First-principles data

[optB88-vdW on rev-vdW-DF2 geometries] bare Co(0001), ordered monolayer of the carboxylic acid C3H6O2 (R-COOH → RCOO* + ½ H2, R = ethyl), 5.44 molecules per nm², 2 per cell (remark: not checked against measurements; uncertain by about 0.2 μB): adsorption-induced change in the spin magnetic moment of the ferromagnetic slab = -0.1 μB per molecule